DFT results

crystal & space group & case & method & shortest Au–Ca bond length, q = -4 [Å] & magnitude of the Au displacement from its lattice site for defect charge -4 [Å] \\
\hline
CaF2 & Fm-3m & Au on Ca's site & DD-RSH-CAM & 2.80 & 1.15 \\